clean β-Si3N4(0001) surface, band of the C-H stretch of CH2 bonded to C and N (the 3rd highest in wavenumber of 3 such; one mode per cell) at the reacting site after the step Hf(NEtMe)4 → Hf(NEtMe)3* + NEtMe*, slab model with a cell area of 1.5 nm² by rev-vdW-DF2 (remark: such values missed their lab check in r2SCAN+rVV10; the product may have lower forms) => harmonic frequency 2748 cm⁻¹
a-SiO2 terminated by OH at an areal density of 4.1 nm⁻², band of the umbrella of SiH3 bonded to O (one mode per cell) at the reacting site after the step O-H* + SiH3(NiPr2) → O-SiH3* + HNiPr2, slab model with a cell area of 1.5 nm² by GGA-PBEsol (remark: such values missed their lab check in r2SCAN+rVV10; one small patch, and a learned potential made the glass; the product may have lower forms) => harmonic frequency 930 cm⁻¹
silicon (Si), S–O defect pair (S_Si–O_i), charge 0, Cs symmetry, local vibrational mode: the highest of 2, an asymmetric Si-O-Si stretch by PBEsol at r2SCAN's lattice => harmonic frequency calculated in the 64-atom host supercell with one k-point 913 cm⁻¹
hydroxylated m-HfO2(-111) with 2.3 terminal and 2.3 bridging OH groups per nm², gain peak (mostly the O-H stretch of hydrogen-bonded OH bonded to two Hf; the lower in wavenumber of 2 such) in the infrared difference spectrum (after less before, reacting groups only, field normal to the surface, 20 cm-1 line width) of the step O-H* + HfI4 → O-HfI3* + HI, slab model with a cell area of 1.3 nm² by r2SCAN+rVV10 (remark: such values missed their lab check in r2SCAN+rVV10; the product may have lower forms) => harmonic frequency 2973 cm⁻¹
H-terminated Ge(110) (apart from the reaction site), band of the rock of SiH2 bonded to Ge and Si (mixed with the rock of SiH3 bonded to Si; one mode per cell) at the reacting site after the step Si2H6(g) → Si2H5* + H* (at two bonded surface atoms (bare Ge and bare Ge)), slab model with a cell area of 1.4 nm² by GGA-PBEsol (remark: the product may have lower forms; less sure, as it couples to atoms that were held) => harmonic frequency 299 cm⁻¹
chlorinated α-Al2O3(0001), with 5.1 terminal Cl and 5.1 bridging OH per nm², band of the O-H stretch of OH bonded to three Al (7 modes per cell), 1.4 nm² cell by rev-vdW-DF2 (remark: such values missed their lab check in r2SCAN+rVV10) => intensity-weighted band center in the harmonic approximation 3471 cm⁻¹